Simulation summary

When AlB2-type scandium diboride is calculated with DFT (r2SCAN), the DOS within ~0.4 eV of EF is 0.273 states/eV per atom, the polarization-averaged intraband plasma energy is 5.590 eV, the ωp (basal plane) is 5.715 eV, the ħω_p,c is 5.330 eV, the directionally averaged resistivity–mean free path product is 10.52 10⁻¹⁶ Ω m² and the bulk resistivity × MFP, basal plane is 9.918 10⁻¹⁶ Ω m².
When Pd₄Ga (Cmmm) (at the lattice parameters of Pd₄Si) is calculated with DFT (LDA), the DOS within ~0.2 eV of EF is 0.555 states/eV per atom.